Calculated properties

Zn2SiS4 (I-42m) by r²SCANh => theoretical band-gap energy 4.11 eV